First-principles data

a BeZn3S4(100) slab (I-42m, No. 121) (7.8 Å slab) was studied in r²SCAN+rVV10, where its EA equals 5.18 eV.